DFT results

Q: What does HSE06+D3(BJ) give for Br on the Se site (next to 2 Bi and 1 Sb) in triclinic BiSbSe2Te in P-1, No. 2 (1 in 12)?
A: The substitution energy is 0.1 eV.

Task: estimate the HSE06 hybrid DFT result for C on the As site (next to 2 Al and 2 Ga) in monoclinic Ga5Al3As2Sb6 in Pm, No. 6 (1 in 4).
Answer: substitution energy 3.1 eV

Q: What does PET-MAD-S 1.6 (machine-learned potential) give for Ta on the Ge site in beta-molybdenum digermanide in I4/mmm, No. 139 (1 in 18)?
A: The substitution energy is 0.6 eV.

Task: estimate the r2SCAN-L result for Sr on the Ba site (5-fold site) in tetragonal Ba2YO3F in P4/nmm, No. 129 (1 in 8) (remark: doubtful: it includes the strain energy of another functional's geometry).
Answer: substitution energy 0.2 eV